DFT results

At the r2SCAN+rVV10 level, the reaction P-O + H2S → P-SH + H-O of one molecule with one P-O bond in PSG with a 1:8 P:Si atomic ratio (modeled as Si32P4O74) (at one 1.55 Å bond picked as typical, with the attacked P bonded to 4 O, and the leaving O to 1 P and 1 Si at an angle of 152° to the bond, in the product) (remark: the glass is a bond-switching model) shows a Bader effective charge of the P being attacked of 3.31 e, a Bader charge of the leaving oxygen of -1.49 e, a Bader effective charge of the S atom originating from the molecule of -0.60 e and a Bader charge on the transferred H atom of 0.68 e.

According to r2SCAN+rVV10, the reaction P-O + HBr → P-Br + H-O of one molecule with one P-O bond in borophosphosilicate glass (Si28B6P4O75, B:P:Si = 3:2:14) (at one 1.58 Å bond picked as typical, with the attacked P bonded to 4 O, and the leaving O to 1 B and 1 P at an angle of 140° to the bond, at the transition state) (remark: the glass is a bond-switching model; the highest of 2 saddles) has a Bader effective charge of the P being attacked of 3.24 e, a Bader charge of the leaving oxygen of -1.44 e, a Bader effective charge of the Br atom originating from the molecule of -0.32 e and a Bader charge on the transferred H atom of 0.63 e.